Calculated properties

formula, case, theory, remark, number of contacts per unit area between film Ga and electrode Mo atoms [per nm²], min. contact length (film Ga to electrode Mo) [Å], mean interfacial bond length between film Ga and electrode Mo [Å]
shorted MIM capacitor with a wurtzite GaN(0001) dielectric and Mo(110) electrodes, "8 cation planes thick, bcc Mo strained to fit the film, abrupt single-domain model, at the interface that the polarization points toward", r²SCAN+rVV10, not checked against measurements; the film reconstructed here, 27.4, 2.67, 2.96